DFT results

At the r2SCAN+rVV10 level, monoclinic Mo2S5SeSn in Cm, monoclinic (biaxially strained by -1% in the (001) plane) shows a lowest optical phonon at the zone centre (negative if imaginary) of 78.81 cm⁻¹. According to BEEF-vdW, L12 Rh3Ta has a lowest optical phonon at the zone centre (negative if imaginary) of 122.2 cm⁻¹. At the SevenNet-l3i5 (machine-learned potential) level, monoclinic Ga2In2PSb3 in Cm, monoclinic (under 1.5 GPa) shows a lowest optical phonon at the zone centre (negative if imaginary) of 38.93 cm⁻¹. According to PET-MAD-S 1.6 (machine-learned potential), cubic AlCaHfIr in F-43m, cubic has a lowest optical phonon at the zone centre (negative if imaginary) of 127.9 cm⁻¹. At the DFT-HSE06 level, cubic MoPtTi2 in Fm-3m, cubic (in the unit cell of Hf2MoPt) shows a lowest optical phonon at the zone centre (negative if imaginary) of 109.7 cm⁻¹. At the DFT (LDA) level, rhombohedral MgTe in R-3m, rhombohedral (biaxially strained by +0.5% in the (0001) plane) shows a lowest optical phonon at the zone centre (negative if imaginary) of 64.30 cm⁻¹. According to DFT-HSE06, monoclinic ClKO2 in C2/c, monoclinic has a lowest optical phonon at the zone centre (negative if imaginary) of 34.33 cm⁻¹. At the MACE-MPA-0 (machine-learned potential) level, tetragonal AuGaTe2 in I-42d, tetragonal (+2.4% uniaxial strain parallel to [110]) shows a lowest optical phonon at the zone centre (negative if imaginary) of 23.94 cm⁻¹. According to DFT-r2SCAN, tetragonal Ag2Hf in P4/nmm, tetragonal (under 2.5 GPa) has a lowest optical phonon at the zone centre (negative if imaginary) of 66.90 cm⁻¹. According to DFT-PBEsol, tetragonal GaInNa2Se4 in I-42m, tetragonal has a lowest optical phonon at the zone centre (negative if imaginary) of 47.25 cm⁻¹. According to PET-MAD-S 1.6 (machine-learned potential), Cu2ZnGeTe4 in I-42m (+1.5% uniaxial strain along [100]) has a lowest optical phonon at the zone centre (negative if imaginary) of 59.21 cm⁻¹. At the PET-OMAD-S (machine-learned potential) level, La4Ag3Zn in P4/mmm (at 2 GPa) (remark: doubtful: it relaxed to a cell whose proportions differ from the given one's by over 8%) shows a lowest optical phonon at the zone centre (negative if imaginary) of 37.61 cm⁻¹.